Calculations on a Ga atom (neighbours O at 1.81, 1.85, 1.91 and 1.92 Å; nearest metal Ga at 2.91 Å; 3.85 Å from the defect) at an O vacancy (charge +2; the missing O was bonded to 3 Ga; nearest metals Ga at 1.9 Å, Ga at 2.4 Å, Ga at 2.7 Å, Ga at 3.0 Å and Ga at 3.2 Å) in amorphous Ga₂O₃ with HSE06 ΔSCF on r²SCAN geometries (remark: not checked against measurements; a learned potential made the glass; without the cell's charged background, about 0.2 eV higher per unit of positive charge) yield an EB(Ga 2p) − ⟨EB(Ga 2p, defect-free film)⟩ of 0.17 eV.